First-principles data

KNiAsF6 (space group No. 143) by r²SCAN+U -> Js 0.17 T
Ba2CuZnO2Se2 (space group No. 156) by DFT-r2SCAN -> Js 0.054 T, spin polarisation P(EF) -63 %
Cu3MgNi4O12 (space group No. 204) by r²SCAN+U -> Js 0.19 T, spin polarisation P(EF) 100 %
Li4Pu3AsS8 (space group R-3m) by DFT-r2SCAN -> Js 0.53 T
Mn3Ru4Al (space group Pmmm) by DFT-r2SCAN -> Js 0.36 T, spin polarisation P(EF) 9 %
Sr3CoIrO6 (space group No. 15) by r²SCAN+U -> Js 0.31 T
CsMn4S8 (space group No. 166) by r²SCAN+rVV10 -> Js 0.18 T, spin polarisation P(EF) -41 %
Ba3U2O7 (space group No. 5) by r²SCAN+U -> Js 0.21 T
Fe3Ir3Si2 (space group No. 160) by DFT-r2SCAN -> Js 1.20 T, spin polarisation P(EF) -36 %
HfZrNi10 (space group Pmmm) by DFT-r2SCAN -> Js 0.24 T, spin polarisation P(EF) -50 %
RbMnThS3 (space group No. 63) by r²SCAN+rVV10 -> Js 0.29 T, spin polarisation P(EF) -100 %
NbFe6Al6 (space group No. 71) by DFT-r2SCAN -> Js 0.81 T, spin polarisation P(EF) 11 %